First-principles data

ordered NaHgGe0.5Sn0.5 (P-6m2, no. 187); SevenNet-l3i5 (machine-learned potential) (remark: doubtful: it relaxed to a cell whose proportions differ from the given one's by over 8%); Voigt–Reuss–Hill shear modulus: 8.75 GPa; VRH Young's modulus: 24.16 GPa; C11: 50.94 GPa; C12: 35.97 GPa; C13: 23.74 GPa; C33: 41.98 GPa
Cu3NbTe4 (I-42m, no. 121); r²SCAN; Voigt–Reuss–Hill shear modulus: 12.94 GPa; VRH Young's modulus: 36.11 GPa; C11: 71.55 GPa; C12: 51.79 GPa; C13: 50.08 GPa; C33: 70.80 GPa